DFT results

Calculations on the 119Sn Mössbauer effect in SnSrKCl5 in C2/c with r2SCAN+rVV10 yield a Sn Mössbauer isomer shift with respect to CaSnO3 or SnO2 of 3.91 mm/s, a Sn quadrupole splitting of 0.83 mm/s, a main component Vzz of the EFG tensor at Sn of -9.86 ×10²¹ V/m² and a Sn quadrupolar asymmetry parameter ηQ of 0.36.
With DFT-r2SCAN, we obtain for the 119Sn Mössbauer effect in SnNi6Zr in P4/mmm a Sn Mössbauer isomer shift with respect to CaSnO3 or SnO2 of 1.37 mm/s, a Sn quadrupole splitting of -0.03 mm/s, a main component Vzz of the EFG tensor at Sn of 0.35 ×10²¹ V/m² and a Sn quadrupolar asymmetry parameter ηQ of 0.00.
Calculations on the 119Sn Mössbauer effect in Sn2CuZr6 in P-62m with DFT-r2SCAN yield a Sn Mössbauer isomer shift with respect to CaSnO3 or SnO2 of 1.70 mm/s, a Sn quadrupole splitting of -0.86 mm/s, a main component Vzz of the EFG tensor at Sn of 10.4 ×10²¹ V/m² and a Sn quadrupolar asymmetry parameter ηQ of 0.00.
Calculations on the 119Sn Mössbauer effect in SnBa3I8 in C222 with r2SCAN+rVV10 yield a Sn Mössbauer isomer shift with respect to CaSnO3 or SnO2 of 4.05 mm/s, a Sn quadrupole splitting of 0.06 mm/s, a main component Vzz of the EFG tensor at Sn of -0.73 ×10²¹ V/m² and a Sn quadrupolar asymmetry parameter ηQ of 0.05.